Task: estimate the hybrid DFT (HSE06) result for Pd_C in 4H-SiC (4H polytype, C(h) site, q = 0) (remark: from a small supercell, whose images affect the defect strongly).
Answer: distance between Pd and its 4 nearest Si neighbours 2.25 angstrom and spring constant along the Pd–Si axis for each of the 4 nearest Si atoms 11.1 eV/Å²